Computed values

At the ωB97M-V/SMD//B3LYP-D4 with no outer waters level, the neutral complex [ReO$_{3}$(C$_{2}$H$_{4}$NO$_{2}$)(H$_{2}$O)] in water (distorted octahedral, singlet, ligand bound by 1 amine N and 1 carboxyl O; ligand, in any protonation state: glycinate) shows a q$_{IAO}$(Re) of 2.17 e, a q$_{IAO}$(glycinate) of -0.36 e, a mean IAO partial charge per oxo oxygen of -0.65 e, a total IAO partial charge of the H₂O ligand of 0.15 e and a partial charge on the most positive H atom from intrinsic atomic orbital analysis of 0.442 e.